Simulation summary

crystal, symmetry, functional, nearest neighbours (Cu–Cu) [Å], nearest neighbours (Ir–Cu) [Å], nearest neighbours (Hf–Ir) [Å]
intermetallic HfIrCu, "Cmcm, No. 63", r2SCAN, 2.53, 2.61, 2.71